crystal & symmetry & functional & remark & result \\
\hline
TlInCl2 & P4/mmm & r²SCAN+rVV10 & - & formation energy -1.1 eV/atom \\
NaCl-type LiI(100)/rhombohedral KNdTe$_{2}$(10$\bar{1}$4) & - & r²SCAN+rVV10 with HSE06 band edges & 4f levels left out & valence offset (film less substrate) -1.49 eV; conduction offset (film less substrate) 1.88 eV \\
CaSnO$_{3}$/Sr$_{0.5}$Pb$_{0.5}$Sn$_{0.5}$Ti$_{0.5}$O$_{3}$, strained to Sr$_{0.5}$Pb$_{0.5}$Sn$_{0.5}$Ti$_{0.5}$O$_{3}$ (001) & - & a dielectric-dependent hybrid + SOC & - & hole barrier from the first layer into the second -1.49 eV; calculated first layer's gap 4.83 eV; calculated second layer's gap 3.82 eV \\
rhombohedral ordered Hg$_{0.875}$Cd$_{0.125}$In$_{0.125}$Ga$_{1.875}$O$_{4}$ & R3m & r²SCAN+rVV10 & - & formation energy -1.6 eV/atom \\
Sc3Hf3BeGe2 & P-62m & DFT-PBEsol & - & calculated band gap 0.0 eV \\
trigonal LaCuBeSi$_{2}$S$_{7}$ & P3$_{1}$ & DFT-r2SCAN & - & magnetic moment 0.0 μB/atom \\
Cd3InNS3 & Pmn21 & r²SCAN+rVV10 & - & shear modulus 20 GPa; Young's modulus 56 GPa \\
C15 PrPt$_{2}$(111)/hexagonal Li$_{3}$As(0001) interface & - & r²SCAN+rVV10 & this method failed a lab check: work of separation & work of separation 1.56 J/m² \\